Simulation summary

formula; theory; remark; grain-boundary energy, γGB [J m⁻²]
the Σ35 (513)[11-2] symmetric tilt grain boundary in bcc W; PBEsol; the same calculation in r2SCAN missed its lab check; 2.810